First-principles data

formula	functional	shortest interfacial contact distance [angstrom]	interface dipole Δ [eV]
film of Ti5Al2C3(0001) on BiAlO3(11-20)	r2SCAN+rVV10	1.99	0.764